La2SiGe (P21/m) by HSE03 => computed band gap 0.00 eV
PtNi2Ag3O6 (C2/m), neutral Ni-on-Ag antisite (site 1 of 2), 36-atom cell by hybrid DFT (HSE06) (remark: doubtful) => total magnetization of the cell 8 Bohr magnetons, maximum atom-resolved spin moment 1.660 Bohr magnetons
TiW<sub>3</sub> (R-3m, No. 166), (0001) surface, film 4.6 angstroms in thickness by DFT (r2SCAN) => average nearest-neighbor distance 2.504 Å, slab thickness between the outermost nuclei 3.602 Å, minimum interatomic distance 2.415 Å
Mo2TiWS8 (Imm2) by DFT (LDA) => N(E) within ~0.4 eV of E<sub>F</sub> 0.295 states/eV per atom